DFT results

Zn diffusion along the (21-31) twin boundary in hcp Ru | r2SCAN (remark: this method missed its lab check) | migration barrier of the pair of substitutional Zn and a vacancy on Ru sites (along [-12-1-3]) 1.89 eV | migration barrier of the pair of substitutional Zn and a vacancy on Ru sites (in the plane, perpendicular to [-12-1-3]) 1.89 eV | migration barrier of the Zn interstitial or interstitialcy (along [-12-1-3]) 1.26 eV | migration barrier of the Zn interstitial or interstitialcy (in the plane, perpendicular to [-12-1-3]) 1.81 eV